Task: estimate the rev-vdW-DF2 result for the reaction SiH2OH* → SiHOH* + H* on Ru(10-11) (remark: this method missed its lab check; the barrier may be far too high, as the path may not begin at the reactant's lowest pose).
Answer: reaction barrier measured from the adsorbed reactant 0.45 eV

Task: estimate the rev-vdW-DF2 result for the reaction SiCl3N(C(CH3)(NCH3))(CH3)* → Me-amd* + SiCl3* on Si-terminated CoSi2(111) (Me-amd: N,N'-dimethylacetamidinate) (remark: this method missed its lab check; a lower, chelated state may have been missed; only an estimate, as no saddle converged).
Answer: reaction barrier measured from the adsorbed reactant 0.85 eV

Task: estimate the optB88-vdW//rev-vdW-DF2 result for the reaction Hdmap* → dmap* + H* on Cu(111) (Hdmap: 1-dimethylamino-2-propanol, dmap: 1-dimethylamino-2-propoxide) (remark: the same calculation in rev-vdW-DF2 missed its lab check).
Answer: reaction barrier measured from the adsorbed reactant 1.02 eV and energy of the activated complex relative to the reactant in the gas phase 0.09 eV

Task: estimate the RPBE//rev-vdW-DF2 result for the elementary step BHBr2* + * → BBr2* + H* on Mo(110) (remark: only an estimate, as no saddle converged; a reactant or product has no intact minimum; further bonds break past the saddle).
Answer: reaction barrier measured from the adsorbed reactant 0.53 eV and energy of the activated complex relative to the reactant in the gas phase -1.21 eV

Q: What does optB88-vdW//rev-vdW-DF2 give for the surface reaction COOH(ad) → CO(ad) + OH(ad) on Si-terminated TiSi2(021) (C49 phase, axis order a < c < b) (remark: the same calculation in rev-vdW-DF2 missed its lab check)?
A: The reaction barrier measured from the adsorbed reactant is 0.80 eV.

Q: What does r2SCAN+rVV10//rev-vdW-DF2 give for the reaction cyclo[C(CF3)CHC(CF3)OSiHO]* → SiHOC(CF3)(CHC(CF3)(O))* on Rh(111) (remark: the same calculation in rev-vdW-DF2 missed its lab check; the slab's lower magnetic state isn't used)?
A: The reaction barrier measured from the adsorbed reactant is 0.52 eV.

Q: What does r2SCAN+rVV10//rev-vdW-DF2 give for the reaction CCHCHCHC* → CHCHCHC* + C* on Si-terminated hexagonal MoSi2(10-11) (remark: the same calculation in rev-vdW-DF2 missed its lab check; the saddle has no imaginary mode on a rigid slab; the surface itself rearranges; the barrier may be too low, as DFT didn't follow the whole path)?
A: The reaction barrier measured from the adsorbed reactant is 1.72 eV.

Task: estimate the rev-vdW-DF2 result for Ta(CH3O)3(a) → Ta(CH3O)2(a) + CH3O(a) at the Al-terminated Al3Ta(110) surface (remark: this method missed its lab check).
Answer: reaction barrier measured from the adsorbed reactant 0.73 eV

Q: What does r2SCAN+rVV10//rev-vdW-DF2 give for CHC* → C2* + H* on Si-precovered Co/Si-terminated CoSi(100) (13.7 Si/nm²) (cell cross-section 1.17 nm^2) (remark: the same calculation in rev-vdW-DF2 missed its lab check on clean surfaces' barriers; the slab's lower magnetic state isn't used)?
A: The reaction barrier measured from the adsorbed reactant is 2.03 eV and the ETS(covered) − ETS(clean), both relative to the gas phase is 1.14 eV.

Task: estimate the optB88-vdW//rev-vdW-DF2 result for the reaction CH2CH(CH)O* → CHCH(CH)O* + H* on Ir(211) (remark: the same calculation in rev-vdW-DF2 missed its lab check).
Answer: reaction barrier measured from the adsorbed reactant 0.55 eV